First-principles data

When a Cu$_{Cr}$ center in tetragonal BaCrS$_2$ (space group P4/nmm, tetragonal) (1-in-8 replacement) is calculated with r²SCAN, the energy of substitution is 0.8 eV.

When a Bi$_{S}$ center (site 3 of 3) in rhombohedral Zn$_5$S$_3$Te$_2$ (space group R3m, rhombohedral) (1-in-12 replacement) is calculated with MACE-MPA-0 (machine-learned potential), the energy of substitution is 2.4 eV.

We ran r²SCAN on a Na$_{Ga}$ center in B2 CoGa (1-in-16 replacement) and found that its energy of substitution is 2.1 eV.

We ran SOGGA on a Sr$_{Y}$ center in monoclinic YRuAl$_{11}$ (space group C2/m, monoclinic) (1-in-4 replacement) (remark: doubtful: it includes the strain energy of another functional's geometry) and found that its energy of substitution is 0.6 eV.